Calculated properties

Co2Ni2SnGe [No. 26]
functional: BEEF-vdW
net magnetic moment: 0.18 μB/atom

Ru6Co [R-3m], at 1.5 GPa
functional: DFT (LDA)
net magnetic moment: 0.00 μB/atom

Ag3Ni3Al [No. 160], on the lattice of Ag3Cu3Al
functional: DFT-r2SCAN
net magnetic moment: 0.06 μB/atom

C10H14FeN4O12 [No. 2]
functional: DFT (LDA)
net magnetic moment: 0.10 μB/atom

Mo5CoPd3Pt [No. 25]
functional: optPBE-vdW
net magnetic moment: 0.04 μB/atom

MoMn2Al5 [I4/mmm]
functional: DFT (LDA)
net magnetic moment: 0.53 μB/atom

Sr2LaFe3O9 [No. 164], +1% biaxial strain in the (0001) plane
functional: mBEEF
net magnetic moment: 0.82 μB/atom

Nb5Mn4Co [No. 123]
functional: DFT (LDA)
net magnetic moment: 0.12 μB/atom

MnFe7 [No. 139]
functional: OFR2
net magnetic moment: 1.99 μB/atom

Na2AlNiO4 [No. 10]
functional: mTASK
remark: not the ground state
net magnetic moment: 0.00 μB/atom

Hf2Nb3CrN6 [No. 156]
functional: DFT-HSE06
net magnetic moment: 0.16 μB/atom

UFe2P2 [No. 129], +1% biaxial strain in the (001) plane
functional: MS1
net magnetic moment: 0.04 μB/atom

Fe2Co3Pt2Ni [Pmm2]
functional: DFT-r2SCAN
net magnetic moment: 1.63 μB/atom

GdAgS2 [No. 109]
functional: DFT-HSE06
net magnetic moment: 1.75 μB/atom

Ba4CuO5 [I4/m], on the lattice of Ca4CuO5
functional: DFT-PBEsol
net magnetic moment: 0.10 μB/atom

pyrochlore yttrium ruthenate
functional: DFT-r2SCAN
net magnetic moment: 0.36 μB/atom

HfMn3Zn8 [No. 156]
functional: DFT-PBEsol
net magnetic moment: 0.71 μB/atom

CoNi5 [No. 38]
functional: DFT-HSE06
net magnetic moment: 0.98 μB/atom

Ta3FePt [No. 67]
functional: DFT-r2SCAN
net magnetic moment: 0.41 μB/atom

VFe2C [No. 33], -1.5% uniaxial strain along [100]
functional: DFT-PBEsol
net magnetic moment: 0.29 μB/atom

Mn3FeB3C [Pm]
functional: DFT-HSE06
remark: doubtful: it relaxed to a cell whose proportions differ from the given one's by over 8%
net magnetic moment: 1.49 μB/atom

full-Heusler Co2FeIn
functional: DFT-r2SCAN
net magnetic moment: 1.37 μB/atom

chromium diarsenide (CrAs2) [No. 34], at 2.5 GPa
functional: N12
net magnetic moment: 0.00 μB/atom

MnAu6Ag2 [No. 12], -2.4% biaxial strain in the (100) plane
functional: DFT-PBEsol
net magnetic moment: 0.47 μB/atom

CsRb2MnO4 [No. 121], at 1.5 GPa
functional: rMS-RPBEl
net magnetic moment: 0.25 μB/atom

URuGa5 [No. 123]
functional: PBEsol+SOC
remark: not the ground state
net magnetic moment: 0.14 μB/atom

Cs2MoBr5I [No. 107]
functional: DFT-r2SCAN
net magnetic moment: 0.22 μB/atom

Hf3VO8 [No. 115]
functional: DFT-HSE06
net magnetic moment: 0.08 μB/atom

Rh3Co5 [No. 25]
functional: BEEF-vdW
net magnetic moment: 1.29 μB/atom

CoAg3Ti3Al [No. 21]
functional: DFT-r2SCAN
net magnetic moment: 0.42 μB/atom

MnFeCoPt [No. 119], on the lattice of MnFeCoNi
functional: TM
net magnetic moment: 0.95 μB/atom

Fe3GeO4 [No. 121], at 3 GPa
functional: DFT-r2SCAN
remark: not the ground state
net magnetic moment: 1.50 μB/atom